Simulation summary

DFT-r2SCAN predicts that a film of VP on CdS(0001) has an interface energy of 0.42 J m-2.